Calculated properties

rhombohedral lanthanum aluminum oxide, complex of an Al monovacancy and H at an interstitial site (V(Al)–H(i))
functional: HSE06
remark: the host may rearrange around v_Al–H_i(+1); a level of v_Al–H_i may be missing
μ_spin(q = +1): 1 μ_B